Simulation summary

| formula | symmetry | theory | result |
|---|---|---|---|
| Y₆RhP₂Se₃ | No. 12 | r2SCAN | occupation n_4d per Y atom 2.0; occupation n_4d per Rh atom 8.5; centre of gravity of the occupied Rh 4d states with respect to the Fermi energy -2.55 eV; occupation n_3p per P atom 4.0; centre of gravity of the occupied P 3p states with respect to the Fermi energy -3.26 eV; occupation n_4p per Se atom 4.7 |
| ScHfSb | No. 139 | r2SCAN | occupation n_5p per Sb atom 3.8; centre of gravity of the occupied Sb 5p states with respect to the Fermi energy -3.53 eV |
| Ba₅Ag₂Au₅ | No. 12 | r2SCAN | occupation n_5p per Ba atom 6.0; centre of gravity of the occupied Ba 5p states with respect to the Fermi energy -14.25 eV; occupation n_4d per Ag atom 9.9; centre of gravity of the occupied Ag 4d states with respect to the Fermi energy -5.09 eV; occupation n_5d per Au atom 9.8; centre of gravity of the occupied Au 5d states with respect to the Fermi energy -4.46 eV |
| LaMg₂Ge₂ | No. 123 | r2SCAN | occupation n_4p per Ge atom 3.4; centre of gravity of the occupied Ge 4p states with respect to the Fermi energy -2.71 eV |
| Y₂Ag₃Cd₃ | No. 160 | r2SCAN | occupation n_4d per Y atom 2.6; centre of gravity of the occupied Y 4d states with respect to the Fermi energy -1.92 eV; occupation n_4d per Ag atom 9.8; centre of gravity of the occupied Ag 4d states with respect to the Fermi energy -5.06 eV; occupation n_4d per Cd atom 9.9; centre of gravity of the occupied Cd 4d states with respect to the Fermi energy -9.00 eV |
| Sr₂NiZn₂ | No. 12 | r2SCAN | occupation n_3d per Ni atom 9.2; centre of gravity of the occupied Ni 3d states with respect to the Fermi energy -1.43 eV; occupation n_3d per Zn atom 10; centre of gravity of the occupied Zn 3d states with respect to the Fermi energy -7.37 eV |
| LiGa(SeO₃)₂ | No. 122 | r2SCAN | occupation n_2p per O atom 4.9; normalized first moment of the occupied O 2p projected density of states about the VBM -2.42 eV |
| HfTi₂Ge | No. 63 | r2SCAN | occupation n_5d per Hf atom 3.1; centre of gravity of the occupied Hf 5d states with respect to the Fermi energy -1.95 eV; occupation n_3d per Ti atom 2.9; centre of gravity of the occupied Ti 3d states with respect to the Fermi energy -1.22 eV; occupation n_4s per Ge atom 1.3; centre of gravity of the occupied Ge 4s states with respect to the Fermi energy -9.12 eV |
| FrPaTe₃ | No. 221 | r2SCAN+rVV10 | occupation n_6d per Pa atom 3.0; occupation n_5f per Pa atom 1.8; normalized first moment of the occupied Pa 5f projected density of states about the VBM -1.50 eV; occupation n_5s per Te atom 1.7; normalized first moment of the occupied Te 5s projected density of states about the VBM -10.61 eV; occupation n_5p per Te atom 4.4 |
| NaLi₂PO₄ | No. 62 | r2SCAN | occupation n_3p per P atom 1.1; normalized first moment of the occupied P 3p projected density of states about the VBM -4.52 eV; occupation n_2p per O atom 5.2; normalized first moment of the occupied O 2p projected density of states about the VBM -2.19 eV |
| LaMg5Ga3 | Cmcm | r2SCAN | occupation n_5d per La atom 2.1; centre of gravity of the occupied La 5d states with respect to the Fermi energy -1.85 eV; occupation n_4f per La atom 0.1; centre of gravity of the occupied La 4f states with respect to the Fermi energy -1.00 eV; occupation n_4s per Ga atom 1.5; centre of gravity of the occupied Ga 4s states with respect to the Fermi energy -6.30 eV |
| BaCaAg3 | Cmcm | r2SCAN | occupation n_5p per Ba atom 6.0; centre of gravity of the occupied Ba 5p states with respect to the Fermi energy -14.11 eV; occupation n_4d per Ag atom 9.9; centre of gravity of the occupied Ag 4d states with respect to the Fermi energy -4.95 eV |
| Sr2GaAsSe5 | Cmc21 | r2SCAN+rVV10 | occupation n_4p per Se atom 4.8; normalized first moment of the occupied Se 4p projected density of states about the VBM -2.23 eV |
| copper monotelluride (CuTe) | No. 129 | r2SCAN+rVV10 | occupation n_3d per Cu atom 9.7; centre of gravity of the occupied Cu 3d states with respect to the Fermi energy -2.99 eV; occupation n_5s per Te atom 1.9; centre of gravity of the occupied Te 5s states with respect to the Fermi energy -11.33 eV; occupation n_5p per Te atom 4.4; centre of gravity of the occupied Te 5p states with respect to the Fermi energy -3.00 eV |
| C2H12CuN8O8 | C2/c | r2SCAN+rVV10 | occupation n_3d per Cu atom 9.3; normalized first moment of the occupied Cu 3d projected density of states about the VBM -2.15 eV; occupation n_2p per C atom 2.3; normalized first moment of the occupied C 2p projected density of states about the VBM -5.41 eV; occupation n_2p per O atom 4.4; normalized first moment of the occupied O 2p projected density of states about the VBM -4.23 eV |
| SrIn2Ga2 | I4/mmm | r2SCAN | occupation n_4p per Ga atom 2.5; centre of gravity of the occupied Ga 4p states with respect to the Fermi energy -3.16 eV |